Calculated properties

crystal & symmetry & system & theory & remark & result \\
\hline
α-quartz SiO2 & P3221 & N on O's site next to interstitial H, charge +1, C1 symmetry, atom: the defect's H, with 1 N as neighbours & r2SCAN & - & distance H···O (to the nearest acceptor that the N-H faces) 2.33 Å; distance N···O (to the nearest acceptor that the N-H faces) 3.26 Å; angle N-H···O (to the nearest acceptor that the N-H faces) 150 degrees \\
low-density amorphous InGaZnO$_4$ (4.75 g/cm³) & - & O atom (bonded to 2 Ga and 1 Zn; 3.08 Å from the defect) at interstitial H (charge -1; as a hydroxyl; nearest metals Zn at 2.3 Å, Ga at 2.3 Å, In at 2.6 Å, In at 2.8 Å and In at 2.8 Å) & LAK on r2SCAN geometries & such values missed their lab check; a learned potential made the glass; it may ionize in a larger cell; metals trap two of the electrons, and in HSE06 such forms are almost never as stable as charge +1; includes a lasting rearrangement of the glass & quadrupole coupling C_Q of ¹⁷O 5.73 MHz \\
CH$_2$C(CH$_2$)NC(CH$_3$)NC(CH$_2$)CH$_2$ adsorbed at the Ni-terminated (100) face of δ-Ni$_2$Si, with axes b < a < c & - & - & rev-vdW-DF2 & - & net Bader charge on the adsorbate -1.19 e; work function change on adsorption (one adsorbate per 1.57 nm²) -0.82 eV; highest harmonic wavenumber of the adsorbate 3126 cm-1 \\
β-Si$_3$N$_4$(0001) with F and NH coverages of 6.0 and 6.0 nm⁻² & - & etch step (*N)2(*NH)SiF + HCl(g) → (*N)2SiClF···*NH2 (HCl adding across the Si-N back bond (to *NH)), cell area 1.50 nm² & r2SCAN+rVV10 & not checked against measurements & adsorption energy before reaction (negative if bound) -0.27 eV; reaction energy (from the separated reactants to the product) 0.75 eV \\
gas-phase ion-pair formation e⁻ + TiF4(OMe2) → TiF3(OMe2)⁺ + F⁻ + e⁻ & - & - & ωB97M-V//ωB97X-D3(BJ) & not checked against measurements & thermochemical threshold energy at 0 K 9.05 eV \\
silicon (Si) & - & ($\mathrm{H_{i}}$–$\mathrm{O_{i}}$) defect complex, charge -1, atom: O with 2 Si at 1.60 to 1.68 Å, part of the defect & PBEsol ΔSCF on r2SCAN geometries & such values missed their lab check; one k-point can split like atoms by about 0.3 eV & core-level O 1s binding-energy shift (relative to interstitial O at charge 0) -0.90 eV \\
reaction Mo((CH3)3CN)2(N(CH3)2)2* → Mo((CH3)3CN)(N(CH3)2)2* + (CH3)3CN* on Mo(110) precovered with 3.4 N(CH3)2 per nm² & - & supercell area of 1.75 nm² & harmonic transition-state theory on rev-vdW-DF2 & this method missed its lab check on clean surfaces' barriers; may be too fast, as any rise to the separated fragments isn't counted & log10 of the forward rate constant in s⁻¹ (200 °C) -7.9; log10 of the forward rate constant in s⁻¹ (300 °C) -5.7; log10 of the forward rate constant in s⁻¹ (400 °C) -4.1; log10 of the reaction probability per collision from the gas (300 °C, if the layer doesn't block it) -20.6 \\
isolated Kr⁰–Cd⁰ atom pair & - & lowest electronic state found, unrestricted calculation & scalar-relativistic PBE0 & unlike r2SCAN's & net number of unpaired spins (0.45 Å apart) 2; net number of unpaired spins (0.6 Å apart) 0.00; net number of unpaired spins (0.7 Å apart) 0.00 \\
bixbyite indium oxide & Ia-3, cubic & ($\mathrm{Ge_{In}}$–$\mathrm{N_{O}}$) defect complex, charge +1, spin 1/2, on the In site with 6 O at a mean 2.18 Å, about C1 symmetry, nucleus: In with 6 O at 2.12 to 2.29 Å, 4.06 Å from the atom with the most spin & r2SCAN on HSE06 geometries & this charge is never the stable one & net spin on the atom (in its Voronoi cell) -0.001 electrons \\
SF$_6$ adsorbate on a distorted, bare cubic TaN(100) slab & - & coverage 0.65 per nm², reacted: split into SF2 (on Ta) and 4 × F (on Ta), 4 S-F bonds opened & r2SCAN+rVV10 & the thin slab distorts; the surface is metastable, as it has a lower form & net Bader charge on the adsorbate's original atoms -2.78 e; work function change on adsorption 0.98 eV \\
gas-phase dissociative ionization e⁻ + GaMe3(OMe2) → GaMe3⁺ + Me2O + 2 e⁻ & - & - & r2SCAN-D4//ωB97X-D3(BJ) & not checked against measurements & thermochemical threshold energy at 0 K 8.89 eV \\
tantalum (Ta) & Im-3m, cubic & under [100] uniaxial compressive stress & PBEsol & - & true compressive stress (at 18.5% compressive strain) 29.8 GPa; true compressive stress (at 19% compressive strain) 27.8 GPa; true compressive stress (at 20% compressive strain) 24.6 GPa \\
ScCu$_2$ & I4/mmm, tetragonal & r2SCAN-relaxed structure & HSE06 & - & ballistic conductance per area (across the (001) plane) 0.472 ×10¹⁵ S/m²; ballistic conductance per area (across the (100) plane) 0.517 ×10¹⁵ S/m²; ballistic conductance per area (across the (110) plane) 0.561 ×10¹⁵ S/m²; ballistic conductance per area (across the (101) plane) 0.526 ×10¹⁵ S/m²; ballistic conductance per area (across the (111) plane) 0.556 ×10¹⁵ S/m² \\
clean (-111)-oriented slab of monoclinic HfO$_2$ & - & ligand transfer O* + NbCl5 → O-NbCl4* + Cl*, which hands Cl to a top Hf atom (originally bonded to 6 O), 1.31 nm² supercell & r2SCAN+rVV10 & - & length of the new Cl-Hf bond in the product 2.41 Å; length of the new Nb-O bond in the product 1.82 Å \\
TiAl & P4/mmm & cleavage on the (001) plane, L10 structure, cut between atomic planes 2.03 Å apart, with Ti outermost on one side and Al on the other & PBEsol on rescaled r2SCAN geometries & not checked against measurements; may be of another magnetic state & relaxed work of separation (both faces together, in the 1×1 cell) 4.61 J/m²; rigid work of separation (both faces together, unrelaxed) 4.70 J/m²; peak traction (in rigid separation, estimated at r2SCAN's peak opening) 23.7 GPa \\
an intermediate of the gas-phase ligand exchange InCl3 + BH3 → InHCl2 + BH2Cl & - & singlet, with both the old and the new bonds & ωB97X-D3(BJ) & - & entropy at 298 K and 1 bar relative to the separated reactants -128.7 J/(mol K); In-B distance (additional bond between the two reactants) 2.61 Å; In-B Mayer bond order (additional bond between the two reactants) 0.17; total Hirshfeld charge on the first reactant's atoms 0.16 e \\
GaAs & F-43m & in tension along [221], other stresses relaxed & PBEsol & not checked against measurements & engineering tensile strain at the peak stress 20 % \\
the gas-phase protolysis Ru(CH3)Cp(CO)2 + N2H4 → Ru(NH2NH)Cp(CO)2 + CH4 & - & - & PBE0-D3(BJ)//ωB97X-D3(BJ) & the same calculation in ωB97M-V missed its lab check on activation energies & activation enthalpy at 298 K (from separated reactants, singlet path) 159.2 kJ/mol \\
molybdenum disilicide (MoSi$_2$) & I4/mmm, tetragonal & (100) surface plane, uppermost silicon atom of a C11b-type slab, 16.0 Å thick, cut across an interlayer gap of 1.60 Å, molybdenum and silicon terminating both faces, geometry optimized in a (1×1) cell & r2SCAN & - & outward displacement from the bulk site -0.09 Å; lateral displacement from the bulk site 0.09 Å; Bader charge -0.08 e; shortest Si-Si distance 2.516 Å \\
gas-phase ion-pair formation e⁻ + Ga(Me-amd) → Ga⁺ + Me-amd⁻ + e⁻ & - & Me-amd: N,N'-dimethylacetamidinato & r2SCAN-D4//ωB97X-D3(BJ) & not checked against measurements & thermochemical threshold energy at 0 K 8.13 eV \\
monolayer of NbOCl$_2$ isostructural with NbOI$_2$ & - & at +2% strain along the halogen-bridged axis with the other axis held, uniform polarization reversal at fixed lattice & r2SCAN+rVV10 & not checked against measurements & switching barrier 18.91 meV per 8-atom cell \\
decomposition step of surface-bound cyclic C(CHC)CH(O)CHCCHCH to cyclic C(CHC)CH(O)CHCCCH plus adsorbed H on Ru(10-11) & - & - & r2SCAN+rVV10//rev-vdW-DF2 & the same calculation in rev-vdW-DF2 missed its lab check & activation barrier from the adsorbed reactant 0.74 eV \\
gas-phase dissociative attachment (e + CF$_3$CH=CHF → F + CF$_3$CHCH⁻) & - & parent molecule: (E)-1,3,3,3-tetrafluoropropene & CCSD(T)//ωB97X-D3(BJ) & not checked against measurements & thermochemical threshold energy at 0 K 3.69 eV \\
polar o-Hf$_{0.5}$Zr$_{0.5}$O$_2$ with 6.25% of the cations replaced by Al and 1.56% of the O sites left vacant as compensation & - & (111) film, +1% epitaxial strain, one Hf$_{15}$Zr$_{15}$Al$_2$O$_{63}$ SQS supercell & r2SCAN+rVV10 & not checked against measurements & mean static permittivity (at fixed strain) 25.7; static permittivity normal to the film (at fixed strain) 26.9; mean optical permittivity 4.78; static permittivity along the long axis a (at fixed strain) 20.5; static permittivity along b (at fixed strain) 27.0; static permittivity along the polar axis c (at fixed strain) 29.8 \\
dissociative electron capture by gaseous CFClI$_2$ to give CFI$_2$⁻ and atomic chlorine & - & - & ωB97M-V//ωB97X-D3(BJ) & not checked against measurements & thermochemical threshold energy at 0 K 0.70 eV \\
adsorbate-free monoclinic ZrO$_2$(-111) surface & - & ordered monolayer of the thiol C2H6S (R-SH → RS* + H*, R = ethyl, H* on a surface anion) & BEEF-vdW on rev-vdW-DF2 geometries & not checked against measurements; a small difference, which magnifies errors; at one density or more, protons moved, so the layer isn't quite the equation's product & reaction energy per added molecule (on going from 2.25 to 4.51 per nm², negative if favourable) -0.6 eV \\
outward O diffusion at NiSi$_2$(111) (Si-terminated) & - & 2.0 oxygen atoms per square nanometer, reaching the best surface site from the best buried site no deeper than 2.58 Å & RPBE + harmonic transition-state theory on rescaled rev-vdW-DF2 geometries and vibrations & not checked against measurements & log10 of the rate constant in s⁻¹ (200 °C) 2.6; log10 of the rate constant in s⁻¹ (300 °C) 4.4; log10 of the rate constant in s⁻¹ (400 °C) 5.7 \\
an O vacancy with added H near the interface of amorphous HfO2 on amorphous InGa3Zn2O8 & - & 0.1 Å into the amorphous HfO2 from interface 2 & HISS & one site in one model; the defect moves or rebonds away from this site; a lower structure may be missing; the passivant doesn't stay bonded at the defect; a nearby site is lower; a lower state of another sort isn't counted; not checked against measurements & binding energy (positive if bound) relative to a free H atom (Fermi level at the VBM of amorphous InGa3Zn2O8) 5.35 eV; binding energy (positive if bound) relative to a free H atom (Fermi level at mid-gap of amorphous InGa3Zn2O8) 3.44 eV \\
BaAu2In2 & Pnma & r2SCAN structure, axes b < a < c & r2SCAN + Boltzmann transport with a constant mean free path & not checked against measurements & transverse orbital magnetoresistance Δρ/ρ (averaged over three axes, with field times mean free path at 100 T nm) 5.2 %; transverse orbital magnetoresistance Δρ/ρ (averaged over three axes, with field times mean free path at 1000 T nm) 97 %; longitudinal orbital magnetoresistance Δρ/ρ (averaged over three axes, with field times mean free path at 100 T nm) 2.6 %; longitudinal orbital magnetoresistance Δρ/ρ (averaged over three axes, with field times mean free path at 1000 T nm) 34 % \\
Sc-doped wurtzite ZnO with Sc on 4.17% of cation sites and charge-compensating vacancies on 2.08% of cation sites & - & fully relaxed, single Zn$_{45}$Sc$_2$O$_{48}$ SQS & r2SCAN+rVV10 & not checked against measurements & longitudinal sound speed along c at open circuit 6.14 km/s \\
IrAl & Pm-3m, cubic & H substituting for Ir in an off-center position & PBEsol + defect scattering theory & not checked against measurements; spin-orbit coupling would change it & residual resistivity in the dilute limit 7.75 μΩ cm per at.% \\
the reaction cyclo[CH2CH2CH2CH2CH2CH]* → cyclo[CH2CH2CH2CH2CHCH]* + H* on Ir(111) & - & - & harmonic transition-state theory on rev-vdW-DF2 & this method missed its lab check on barriers & log10 of the forward rate constant in s⁻¹ (200 °C) 7.8; log10 of the forward rate constant in s⁻¹ (300 °C) 8.8; log10 of the forward rate constant in s⁻¹ (400 °C) 9.6; log10 of the backward rate constant in s⁻¹ (300 °C, per site at unit coverages) 6.6 \\